Crystal, Case, Functional, Remark, Harmonic frequency ω [cm^-1]
(101) surface of α-cristobalite SiO₂ with 4.9 Q³ silanols/nm², "loss peak (mostly the O-H stretch of weakly hydrogen-bonded OH bonded to Si; the higher in wavenumber of 2 such) in the infrared difference spectrum (after less before, reacting groups only, field normal to the surface, 20 cm-1 line width) of the step O-H* + Hf(OiPr)4 → O-Hf(OiPr)3* + iPrOH, cell area 1.6 nm²", r2SCAN+rVV10, such values missed their lab check in r2SCAN+rVV10; the product may have lower forms, 3773